DFT results

## Pt5CuZn4 in P4/mmm
r2SCAN results
color coordinate L*: 80
a*: 1
color parameter b*: 3
metric chroma C*$_{ab}$: 3

## Sc2RhGe in P21/m
r2SCAN results
color coordinate L*: 76
a*: 1
color parameter b*: 5
metric chroma C*$_{ab}$: 5

## Pd6AuIn2 in C2/m
r2SCAN results
color coordinate L*: 81
a*: 1
color parameter b*: 7
metric chroma C*$_{ab}$: 7

## Al$_{5}$HfRh$_{2}$ in #139
r2SCAN results
color coordinate L*: 76
a*: 3
color parameter b*: -2
metric chroma C*$_{ab}$: 4

## Y4Rh3Ge in Pmm2
r2SCAN results
color coordinate L*: 80
a*: 1
color parameter b*: 2
metric chroma C*$_{ab}$: 2

## ScAu5Zn6 in Immm
r2SCAN results
color coordinate L*: 88
a*: -2
color parameter b*: 3
metric chroma C*$_{ab}$: 3

## Ag$_{4}$Al$_{9}$Sc$_{11}$ in #65
r2SCAN results
color coordinate L*: 81
a*: -2
color parameter b*: 3
metric chroma C*$_{ab}$: 3

## AsAuEu in #194
r2SCAN results
color coordinate L*: 73
a*: -4
color parameter b*: -1
metric chroma C*$_{ab}$: 4

## HfMg$_{2}$N$_{4}$Nb in #10
r2SCAN results
color coordinate L*: 49
a*: -1
color parameter b*: -21
metric chroma C*$_{ab}$: 21

## Pd5CdSe in P4/mmm
r2SCAN results
color coordinate L*: 81
a*: 1
color parameter b*: 2
metric chroma C*$_{ab}$: 3

## BaCsHg$_{4}$ in #191
r2SCAN results
color coordinate L*: 72
a*: -2
color parameter b*: 11
metric chroma C*$_{ab}$: 11

## La6Pd13Zn4 in Im-3m
r2SCAN results
color coordinate L*: 75
a*: 3
color parameter b*: 5
metric chroma C*$_{ab}$: 6

## Bi$_{2}$Ca$_{4}$Sb in #122
r2SCAN+rVV10 results
color coordinate L*: 66
a*: -4
color parameter b*: -7
metric chroma C*$_{ab}$: 9

## Pt$_{2}$SnTe$_{3}$ in #164
r2SCAN+rVV10 results
color coordinate L*: 81
a*: -2
color parameter b*: 1
metric chroma C*$_{ab}$: 2

## La$_{5}$NS$_{4}$ in #166
r2SCAN results
color coordinate L*: 48
a*: 35
color parameter b*: 2
metric chroma C*$_{ab}$: 35

## CuGaScY in #216
r2SCAN results
color coordinate L*: 73
a*: 4
color parameter b*: 4
metric chroma C*$_{ab}$: 6

## Cu$_{3}$Ir in #129
r2SCAN results
color coordinate L*: 86
a*: 0.00
color parameter b*: 2
metric chroma C*$_{ab}$: 2

## La$_{3}$Se$_{8}$Y$_{5}$ in #166
r2SCAN+rVV10 results
color coordinate L*: 73
a*: 1
color parameter b*: 37
metric chroma C*$_{ab}$: 37

## C$_{3}$La$_{2}$Rh$_{5}$ in #127
r2SCAN results
color coordinate L*: 76
a*: 1
color parameter b*: 4
metric chroma C*$_{ab}$: 4

## AgCu$_{8}$Mg$_{3}$ in #156
r2SCAN results
color coordinate L*: 88
a*: 4
color parameter b*: 5
metric chroma C*$_{ab}$: 6

## Ir$_{2}$La$_{3}$ in #164
r2SCAN results
color coordinate L*: 73
a*: -2
color parameter b*: -4
metric chroma C*$_{ab}$: 5

## Ba$_{2}$S$_{4}$SrY in #10
r2SCAN+rVV10 results
color coordinate L*: 32
a*: -4
color parameter b*: -15
metric chroma C*$_{ab}$: 15

## Rh$_{4}$Sc$_{3}$Sn in #166
r2SCAN results
color coordinate L*: 70
a*: 2
color parameter b*: 7
metric chroma C*$_{ab}$: 7

## CuIrS$_{4}$ in #14
r2SCAN results
color coordinate L*: 65
a*: 7
color parameter b*: 4
metric chroma C*$_{ab}$: 8